First-principles data

* wurtzite aluminum nitride (P6<sub>3</sub>mc), Mg–Ti defect pair (Mg<sub>Al</sub>–Ti<sub>Al</sub>), charge -1, spin 1/2, about Cs symmetry, nucleus: Al with 4 N at 1.85 to 1.89 Å, 3.03 Å from the atom with the most spin, mean of 2 alike: HSE06 hybrid DFT (remark: the isotropic part lacks core polarization) isotropic ²⁷Al HFCC 14.8 MHz, axial part b of the aluminum-27 hyperfine interaction (A∥ = A<sub>iso</sub> + 2b) 0.77 MHz
* α-Al2O3 (R-3c), interstitial Ni, charge +3, spin 1/2, about Ci symmetry, nucleus: Al with 6 O at 1.82 to 2.06 Å, 3.72 Å from the atom with the most spin, mean of 2 alike: DD-PBE0 on HSE06 geometries (remark: the isotropic part lacks core polarization) isotropic ²⁷Al HFCC 2.37 MHz, axial part b of the aluminum-27 hyperfine interaction (A∥ = A<sub>iso</sub> + 2b) 0.89 MHz